Computed values

substitutional defect Cl_S in an unsupported 1T-ZrS<sub>2</sub> sheet one monolayer thick / rev-vdW-DF2 / stable charge state at midgap Fermi level 1 e
CO on P's site in free-standing monolayer phosphorene / rev-vdW-DF2 / stable charge state at midgap Fermi level 0.00 e
an adatom of Hf on free-standing monolayer 2H-WS2 / HSE / stable charge state at midgap Fermi level 1 e / highest thermodynamically stable charge state 1 e / smallest stable q (signed) 0.00 e
vacancy of N in free-standing monolayer h-BN / r2SCAN+rVV10 / stable charge state at midgap Fermi level 0.00 e
free-standing 2H-MoTe<sub>2</sub> monolayer with Cr at the Te site / rev-vdW-DF2 / stable charge state at midgap Fermi level 0.00 e
substitutional defect O_S in an unsupported 1T-SnS<sub>2</sub> sheet one monolayer thick / HSE / stable charge state at midgap Fermi level 0.00 e / only stable charge state 0.00 e
substitutional Ta on the Mo site next to S vacancy in freestanding 2H-MoS<sub>2</sub> monolayer / dielectric-dependent range-separated hybrid r2SCAN / stable charge state at midgap Fermi level -1 e / highest thermodynamically stable charge state 1 e / smallest stable q (signed) -1 e
an adatom of H on the S face on free-standing monolayer WSSe (Janus 2H) / HSE / stable charge state at midgap Fermi level 1 e / highest thermodynamically stable charge state 1 e / smallest stable q (signed) -1 e